Task: estimate the ωB97M-V/SMD//B3LYP-D4 result for Si–N bond scission by aqueous HF/H₃PO₄ in the SiN_x model cluster Si(NHSiH₃)₂(NH₂)-NH₂ (associative route in 1 M pre-associated etchant with 3 extra explicit solvent waters) (remark: this method missed its lab check; the change with temperature is unreliable; ωB97M-V's Si-N barriers are far below those from measured etch rates).
Answer: activation free energy at 80 °C (largest rise from the reactants or any earlier minimum) 35.9 kJ mol⁻¹, common logarithm of the transition-state theory (TST) rate per bond per second with 1 molar pre-associated etchant at 80 °C 7.6, activation free energy at 160 °C (largest rise from the reactants or any earlier minimum) 37.3 kJ mol⁻¹ and common logarithm of the transition-state theory (TST) rate per bond per second with 1 molar pre-associated etchant at 160 °C 8.5

Task: estimate the ωB97M-V/SMD//B3LYP-D4 result for the aqueous cleavage of the Si-Ge bond of SiH2-Ge on an edge of a ten-atom cage cut from silicon and capped with H, as on a (100) face, with Si elsewhere (a cluster model of SiGe) by OH⁻ (reactants plus 3 explicit H2O, etchant conc. 1 M, direct non-adduct route) (remark: this method missed its lab check; the change with temperature is unreliable; ωB97M-V's barriers for Ge and SiGe are far above those from measured etch rates).
Answer: activation free energy at 80 °C (largest rise from the reactants or any earlier minimum) 62.8 kJ mol⁻¹ and log10(k_Eyring/s⁻¹) per bond at 80 °C with 1 mol/L etchant 3.6

Task: estimate the ωB97M-V/SMD//B3LYP-D4 result for Ge–Si bond cleavage in Ge(SiH₃)(OH)₂-SiH₃ (a cluster model of SiGe) by HF in aqueous solution (with 1 more explicit water and 1 M etchant, direct path bypassing any adduct) (remark: this method missed its lab check; the change with temperature is unreliable; ωB97M-V's barriers for Ge and SiGe are far above those from measured etch rates).
Answer: activation free energy at 80 °C (largest rise from the reactants or any earlier minimum) 200.3 kJ mol⁻¹ and log10(k_Eyring/s⁻¹) per bond at 80 °C with 1 mol/L etchant -16.8

Q: What does ωB97M-V/SMD//B3LYP-D4 give for the scission by aqueous HF₂⁻ of the Ge–N bond in a GeF₃-NH₂ cluster modeling the oxidized surface of germanium nitride (explicit solvation by 3 further H2O, 1 mol dm⁻³ etchant, by an associative mechanism) (remark: this method missed its lab check; the change with temperature is unreliable; another path, with a much lower barrier, may be taken instead)?
A: The activation free energy at 80 °C (largest rise from the reactants or any earlier minimum) is 67.7 kJ mol⁻¹ and the log10(k_Eyring/s⁻¹) per bond at 80 °C with 1 mol/L etchant is 2.9.

Task: estimate the ωB97M-V/SMD//B3LYP-D4 result for the aqueous cleavage of the Ge-Si bond of Ge(OH)-Si at a corner of a ten-atom cage cut from silicon and capped with H, as on a (111) face, with Si elsewhere (a cluster model of SiGe) by OH⁻ (explicit solvation by 3 further H2O, 1 mol dm⁻³ etchant, by an associative mechanism) (remark: this method missed its lab check; the change with temperature is unreliable; ωB97M-V's barriers for Ge and SiGe are far above those from measured etch rates).
Answer: activation free energy at 80 °C (largest rise from the reactants or any earlier minimum) 107.8 kJ mol⁻¹ and log10(k_Eyring/s⁻¹) per bond at 80 °C with 1 mol/L etchant -3.1

Q: What does ωB97M-V/SMD//B3LYP-D4 give for the aqueous cleavage of the Ge-O bond of Ge(OH)3-OGe(OH)3 (a cluster model of GeO2) by H3PO4 (6 further explicit waters, etchant at 1 mol/L, associative path) (remark: this method missed its lab check; the change with temperature is unreliable; B3LYP-D4 and ωB97M-V disagree, so the saddle may be misplaced)?
A: The activation free energy at 80 °C (largest rise from the reactants or any earlier minimum) is 54.9 kJ mol⁻¹, the log10(k_Eyring/s⁻¹) per bond at 80 °C with 1 mol/L etchant is 4.7, the activation free energy at 160 °C (largest rise from the reactants or any earlier minimum) is 75.9 kJ mol⁻¹ and the log10(k_Eyring/s⁻¹) per bond at 160 °C with 1 mol/L etchant is 3.8.

Q: What does ωB97M-V/SMD//B3LYP-D4 give for the reaction of aqueous OH⁻ and N(CH₃)₄⁺ with Si(SiH₃)(OH)₂-H that breaks its Si-H bond (a cluster representing silicon) (associative route in 1 M pre-associated etchant with 3 extra explicit solvent waters) (remark: this method missed its lab check; the change with temperature is unreliable)?
A: The activation free energy at 80 °C (largest rise from the reactants or any earlier minimum) is 42.8 kJ mol⁻¹ and the common logarithm of the transition-state theory (TST) rate per bond per second with 1 molar pre-associated etchant at 80 °C is 6.5.

Task: estimate the ωB97M-V/SMD//B3LYP-D4 result for H₃PO₄-facilitated water attack on cluster-modeled SiBN (Si(NH₂)₃-NHBH₂) with Si-N bond rupture in an aqueous medium (explicit solvation by 3 further H2O, 1 mol dm⁻³ etchant, by an associative mechanism) (remark: this method missed its lab check; the change with temperature is unreliable; probably overstates the barrier, as another protonated group would leave first; ωB97M-V's Si-N barriers are far below those from measured etch rates).
Answer: activation free energy at 80 °C (largest rise from the reactants or any earlier minimum, on or off the pathway) 95.5 kJ mol⁻¹, log10(k_Eyring/s⁻¹) per bond at 80 °C with 1 mol/L etchant -1.3, activation free energy at 160 °C (largest rise from the reactants or any earlier minimum, on or off the pathway) 95.1 kJ mol⁻¹ and log10(k_Eyring/s⁻¹) per bond at 160 °C with 1 mol/L etchant 1.5

Task: estimate the ωB97M-V/SMD//B3LYP-D4 result for Zn–S bond cleavage in Zn(OH)(H₂O)₂-SH (a cluster model of ZnS) by HCl in aqueous solution (extra explicit H2O: 3, etchant: 1 mol/L, preassociated, pathway: metal binds incoming ligand first) (remark: this method missed its lab check; the change with temperature is unreliable; the metal has fewer neighbors than in many solids, so may react far more easily than its film; the metal may hold too few waters; ωB97M-V's barriers on metals are below measured ones).
Answer: activation free energy at 80 °C (largest rise from the reactants or any earlier minimum) 62.1 kJ mol⁻¹ and common logarithm of the transition-state theory (TST) rate per bond per second with 1 molar pre-associated etchant at 80 °C 3.7

Task: estimate the ωB97M-V/SMD//B3LYP-D4 result for Ga–O bond cleavage in GaF₂(H₂O)-OGa(OH)₂(H₂O) (a cluster model of Ga₂O₃) by HCl in aqueous solution (extra explicit H2O: 3, etchant: 1 mol/L, preassociated, pathway: metal binds incoming ligand first) (remark: this method missed its lab check; the change with temperature is unreliable; the metal has fewer neighbors than in many solids, so may react far more easily than its film; the metal may hold too few waters; ωB97M-V's barriers on metals are below measured ones; forms with a further bridge, which can be much lower, were left out).
Answer: activation free energy at 80 °C (largest rise from the reactants or any earlier minimum) 36.9 kJ mol⁻¹ and common logarithm of the transition-state theory (TST) rate per bond per second with 1 molar pre-associated etchant at 80 °C 7.4

Task: estimate the ωB97M-V/SMD//B3LYP-D4 result for the OH⁻ pathway for Si–O cleavage of the SiO_xN_y model cluster Si(OSiH₃)₂(NH₂)-OSiH₃ in water (explicit solvation by 3 further H2O, 1 mol dm⁻³ etchant, by an associative mechanism) (remark: this method missed its lab check; the change with temperature is unreliable; probably overstates the barrier, as another protonated group would leave first).
Answer: activation free energy at 80 °C (largest rise from the reactants or any earlier minimum, on or off the pathway) 56.9 kJ mol⁻¹

Q: What does ωB97M-V/SMD//B3LYP-D4 give for Ge–Ge bond oxidation in GeH₂(GeH₃)-GeH₃ (a germanium cluster model) by H₂O₂ in aqueous solution (6 additional explicit water molecules, 1 M etchant, single-step oxidation) (remark: this method missed its lab check; the change with temperature is unreliable; ωB97M-V's barriers for Ge and SiGe are far above those from measured etch rates)?
A: The activation free energy at 80 °C (largest rise from the reactants or any earlier minimum) is 187.7 kJ mol⁻¹ and the log10(k_Eyring/s⁻¹) per bond at 80 °C with 1 mol/L etchant is -14.9.

Q: What does ωB97M-V/SMD//B3LYP-D4 give for Si–O bond cleavage in water of the SiON model cluster Si(NH₂)₃–OSiH₃ by two equivalents of HF (associative route in 1 M pre-associated etchant with 3 extra explicit solvent waters) (remark: this method missed its lab check; the change with temperature is unreliable; probably overstates the barrier, as another protonated group would leave first)?
A: The activation free energy at 80 °C (largest rise from the reactants or any earlier minimum) is 75.9 kJ mol⁻¹ and the common logarithm of the transition-state theory (TST) rate per bond per second with 1 molar pre-associated etchant at 80 °C is 1.6.